PdIn5 [Pmma] by r2SCAN => unscreened plasma energy of free electrons 5.63 eV, least unscreened plasma energy over polarisations 4.68 eV, lowest plasmon 12.04 eV, plasmonic quality −ε1/ε2 at 633 nm 1.1, sunlight absorbed by an opaque piece 20 %, daylight through a 10 nm film 14 %
Cu4InGa [C2/m] by r2SCAN => unscreened plasma energy of free electrons 7.27 eV, least unscreened plasma energy over polarisations 6.28 eV, lowest plasmon 12.80 eV, plasmonic quality −ε1/ε2 at 633 nm 0.31, sunlight absorbed by an opaque piece 28 %, daylight through a 10 nm film 22 %
SbSe2 [R-3m] by r2SCAN+rVV10 => unscreened plasma energy of free electrons 3.30 eV, least unscreened plasma energy over polarisations 1.88 eV, lowest plasmon 0.99 eV, width of clear window above plasmon 0.07 eV, sunlight absorbed by an opaque piece 62 %, daylight through a 10 nm film 52 %
Ba3Pt4Zn4 [I-43m] by r2SCAN => unscreened plasma energy of free electrons 3.95 eV, lowest plasmon 9.23 eV, sunlight absorbed by an opaque piece 48 %, daylight through a 10 nm film 25 %, mean interband ε2 from 800 to 2500 nm 20
Mn4AuAlC2 [P-6m2] by r2SCAN => unscreened plasma energy of free electrons 1.55 eV, least unscreened plasma energy over polarisations 1.48 eV, lowest plasmon 12.35 eV, plasmonic quality −ε1/ε2 at 633 nm 0.02, sunlight absorbed by an opaque piece 43 %, daylight through a 10 nm film 23 %
HfTiSn [P-62m] by r2SCAN => unscreened plasma energy of free electrons 2.54 eV, least unscreened plasma energy over polarisations 1.58 eV, lowest plasmon 16.63 eV, plasmonic quality −ε1/ε2 at 633 nm 0.30, sunlight absorbed by an opaque piece 46 %, daylight through a 10 nm film 35 %
CaPtIn [P-62m] by r2SCAN => unscreened plasma energy of free electrons 3.94 eV, least unscreened plasma energy over polarisations 3.83 eV, lowest plasmon 10.95 eV, plasmonic quality −ε1/ε2 at 633 nm 0.72, sunlight absorbed by an opaque piece 38 %, daylight through a 10 nm film 37 %
LaScMgSn2 [I-4m2] by r2SCAN => unscreened plasma energy of free electrons 2.70 eV, least unscreened plasma energy over polarisations 2.25 eV, lowest plasmon 12.89 eV, sunlight absorbed by an opaque piece 50 %, daylight through a 10 nm film 30 %, width of hyperbolic range 0.00 eV
Sc4BiAsSe2 [P2/m] by r2SCAN => unscreened plasma energy of free electrons 3.68 eV, least unscreened plasma energy over polarisations 3.04 eV, lowest plasmon 17.34 eV, sunlight absorbed by an opaque piece 59 %, daylight through a 10 nm film 43 %, width of hyperbolic range 0.02 eV
NpSi2 [I4_1/amd] by r2SCAN => unscreened plasma energy of free electrons 2.92 eV, lowest plasmon 16.26 eV, plasmonic quality −ε1/ε2 at 633 nm 0.11, sunlight absorbed by an opaque piece 41 %, daylight through a 10 nm film 24 %, mean interband ε2 from 800 to 2500 nm 46
Ni5Al [Cmmm] by r2SCAN => unscreened plasma energy of free electrons 4.83 eV, least unscreened plasma energy over polarisations 4.46 eV, plasmonic quality −ε1/ε2 at 633 nm 0.48, sunlight absorbed by an opaque piece 31 %, daylight through a 10 nm film 21 %, mean interband ε2 from 800 to 2500 nm 52
HoPt [Pnma] by r2SCAN => unscreened plasma energy of free electrons 4.09 eV, least unscreened plasma energy over polarisations 3.33 eV, lowest plasmon 13.26 eV, sunlight absorbed by an opaque piece 44 %, daylight through a 10 nm film 33 %, width of hyperbolic range 0.00 eV